Within SevenNet-0 (machine-learned potential), cubic Ni2CoPb in #216 is found to have a lowest zone-centre optic mode frequency (negative when imaginary) of 109.6 cm⁻¹.